Calculated properties

## Si(110), with one H on each top Si atom, etch step (*Si)SiF3 + HF(g) + NH3(g) → *SiH + NH3(g) + SiF4(g) (HF breaking the last Si-Si back bond, with NH3 as the proton's relay; once the site has reacted with 2 HF), 1.25 nm² cell
transition-state theory on rev-vdW-DF2//r2SCAN+rVV10 results
remark: r2SCAN+rVV10 missed its lab check on barriers
log10 of the rate constant of crossing the barrier in s⁻¹ (from an intermediate, 25 °C): 6.3
log10 of the rate constant of crossing the barrier in s⁻¹ (from an intermediate, 250 °C): 9.5
log10 of the rate constant of crossing the barrier in s⁻¹ (from an intermediate, 600 °C): 11.2

## H-terminated Si0.5Ge0.5(001)-(2×1) at the in-plane lattice parameter of Si (−2.0% strain), reaction Si2H6(g) + H* → SiH3* + SiH4(g) (exchange with a surface group; the molecule's Si atom gives one of its own H atoms to the leaving group, and takes the surface's) at a surface Si atom, 2.36 nm² surface cell
transition-state theory on rev-vdW-DF2//r2SCAN+rVV10 results
remark: not checked against measurements; one random arrangement of the alloy
log10 of the rate constant of crossing the barrier in s⁻¹ (from the adsorbed state, 800 °C): 4.6

## amorphous SiO2 with 4.1 OH per nm², reaction O-H* + AlMe3 → O-AlMe2* + CH4 (first ligand exchange), 1.45 nm² cell
transition-state theory on HSE06-D3(BJ)//r2SCAN+rVV10 results
remark: r2SCAN+rVV10 missed its lab check on barriers; one patch of a glass that a learned potential made
log10 of the rate constant of crossing the barrier in s⁻¹ (from the adsorbed state, 100 °C): 11.4
log10 of the rate constant of crossing the barrier in s⁻¹ (from the adsorbed state, 200 °C): 11.7
log10 of the rate constant of crossing the barrier in s⁻¹ (from the adsorbed state, 300 °C): 11.9
log10 of the rate constant of crossing the barrier in s⁻¹ (from the adsorbed state, 400 °C): 12.1

## hydroxylated monoclinic HfO2(-111) surface with terminal and bridging OH densities of 2.3 and 2.3 nm⁻², respectively, reaction O-H* + Si(OEt)4 → O-Si(OEt)3* + EtOH (first ligand exchange), 1.31 nm² surface cell
transition-state theory on r2SCAN+rVV10 results
remark: this method missed its lab check on barriers; the products lie above the transition state
log10 of the rate constant of crossing the barrier in s⁻¹ (from the adsorbed state, 100 °C): 5.6
log10 of the rate constant of crossing the barrier in s⁻¹ (from the adsorbed state, 200 °C): 7.1
log10 of the rate constant of crossing the barrier in s⁻¹ (from the adsorbed state, 300 °C): 8.1
log10 of the rate constant of crossing the barrier in s⁻¹ (from the adsorbed state, 400 °C): 8.8

## (2×1)-reconstructed Ge(100) carrying one Cl on every dimer atom, etch step (*Ge)GeCl3 → *GeCl + GeCl2(g) (GeCl2 leaving; once the site has reacted with 2 Cl2), 1.28 nm² surface cell
transition-state theory on HSE06-D3(BJ)//r2SCAN+rVV10 with a ωB97M-V cluster correction results
remark: r2SCAN+rVV10 missed its lab check on barriers; includes the strain of a crowded layer
log10 of the rate constant of crossing the barrier in s⁻¹ (25 °C): 3.6
log10 of the rate constant of crossing the barrier in s⁻¹ (250 °C): 7.5
log10 of the rate constant of crossing the barrier in s⁻¹ (600 °C): 9.6

## otherwise clean Si(001)-2×1 with one C atom in the nearest like top site not bonded to the site, reaction SiH2* → SiH* + H* (decomposition of an adsorbed fragment; the group's H moves to a surface Si atom that is bonded to its site) bridging neighbouring atoms of two dimers in one row (Si and Si), 2.36 nm² surface cell
transition-state theory on RPBE//r2SCAN+rVV10 results
remark: r2SCAN+rVV10 missed its lab check on barriers; a state with two lone dangling bonds may have a lower, spin-polarized form
log10 of the rate constant of crossing the barrier in s⁻¹ (400 °C): 7.9
log10 of the rate constant of crossing the barrier in s⁻¹ (600 °C): 9.0
log10 of the rate constant of crossing the barrier in s⁻¹ (800 °C): 9.8
log10 of the rate constant of crossing the barrier in s⁻¹ (1000 °C): 10.3

## amorphous Si3N4 with 4.3 NH2 and 4.3 NH per nm², etch step (*N)SiF3 + HF(g) + NH3(g) → *NH + NH3(g) + SiF4(g) (HF breaking the last Si-N back bond, with NH3 as the proton's relay; once the site has reacted with 2 HF; the site also has a dative bond to *NH2), at the Si that starts bonded to F at 1.61, F at 1.61, F at 1.63, N at 1.73 and N at 2.15 Å, whose 1.73 Å bond breaks, 1.16 nm² cell
transition-state theory on HSE06-D3(BJ)//r2SCAN+rVV10 results
remark: r2SCAN+rVV10 missed its lab check on barriers; a higher saddle may lie on the way; its edge-sharing tetrahedra may be unusually reactive; one patch of a glass that a learned potential made; one site of one small amorphous model; the surface is metastable, as it has a lower form
log10 of the rate constant of crossing the barrier in s⁻¹ (from the adsorbed state, 25 °C): -7.8
log10 of the rate constant of crossing the barrier in s⁻¹ (from the adsorbed state, 250 °C): 0.5
log10 of the rate constant of crossing the barrier in s⁻¹ (from the adsorbed state, 600 °C): 5.0

## OH-terminated α-Al2O3(0001) with a bridging-OH coverage of 15.3 per nm², reaction O-H* + O-SiCl3* → (O)2SiCl2* + HCl (later ligand exchange; following O-H* + SiCl4 → O-SiCl3* + HCl; the grafted Si is bonded to one O of the surface), 1.37 nm² surface cell
transition-state theory on HSE06-D3(BJ)//r2SCAN+rVV10 results
remark: r2SCAN+rVV10 missed its lab check on barriers; the products lie above the transition state
log10 of the rate constant of crossing the barrier in s⁻¹ (100 °C): 5.4
log10 of the rate constant of crossing the barrier in s⁻¹ (200 °C): 6.8
log10 of the rate constant of crossing the barrier in s⁻¹ (300 °C): 7.6
log10 of the rate constant of crossing the barrier in s⁻¹ (400 °C): 8.3